Within r²SCAN+U, a neutral Ni vacancy in Mg3NiO4 (space group Pm-3m) (Ni-rich) is found to have a formation energy of 3.82 eV. A complex of Be substituting for Al and a missing As atom in aluminium arsenide (AlAs) was studied in DFT-r2SCAN, where its binding energy of the complex (positive if bound) for (Be_Al–V_As)[2+] from Be_Al[-] + V_As[3+] equals 1.58 eV, its binding energy of the complex (positive if bound) for (Be_Al–V_As)[0] from Be_Al[-] + V_As[+] equals 0.91 eV and its binding energy of the complex (positive if bound) for (Be_Al–V_As)[-] from Be_Al[-] + V_As[0] equals 0.55 eV. Within r²SCAN with HSE06 band edges, Ta substituting for Zn in zinc monoselenide (ZnSe) (remark: further charges may be stable) is found to have a zero-phonon transition energy for electron capture by the q = +2 defect of 1.56 eV, a Franck-Condon shift dFC for capture of an electron by a center of charge +2 of 0.28 eV, an average phonon energy for electron capture in charge state +2 of 24 meV, a Huang–Rhys factor S (lower bound, electron capture, q = +2) of 11.7, a classical barrier height Eb for radiationless electron capture at defect charge +2 of 1.42 eV and a PL peak position for radiative electron capture by the +2 charge state of 1.27 eV. Within DFT-HSE06, the (110) surface of Al2SiO5 (space group Pnnm) (ending in 2 O over half a plane of Al2Si2O2 and O, from the bulk band edges) is found to have a conduction band minimum below the vacuum level of 3.61 eV.